Calculated properties

## α-cristobalite SiO2(101) surface with 4.9 single silanol groups per nm², band of the Si-O stretch of OH bonded to Hf and Si (one mode per cell) at the reacting site before the step O-HfCl3* + iPrOH → O-HfCl2(OiPr)* + HCl (earlier: HfCl4 binds at O-H and loses Cl as HCl), 1.6 nm² cell
rev-vdW-DF2 results
remark: such values missed their lab check in r2SCAN+rVV10; less sure, as it couples to atoms that were held
harmonic wavenumber: 800 cm⁻¹